C at the coincidence interface of Mo(110) with Ta-terminated WC-type TaN(0001), most stable site, one solute atom per 1.05 nm², matched at 15:14 surface cells, rotated by 0.4°, TaN strained by 1.4% and -0.7%
functional: DFT-r2SCAN
remark: an idealized interface, with no sites tried inside the TaN
shortest C-Mo distance from the solute: 2.05 Å
shortest C-Ta distance from the solute: 2.11 Å
atoms-in-molecules (AIM) charge of the C solute atom: -1.86 e
Voronoi atomic volume of segregated C: 9.6 Å^3

C solute atom at the Σ9 (221) symmetric tilt grain boundary about the [1-10] axis in body-centred cubic Mo, energetically preferred site, 0.89 nm² of boundary area per solute atom
functional: DFT-r2SCAN
shortest C-Mo distance from the solute: 2.08 Å
atoms-in-molecules (AIM) charge of the C solute atom: -1.54 e
Voronoi atomic volume of segregated C: 9.9 Å^3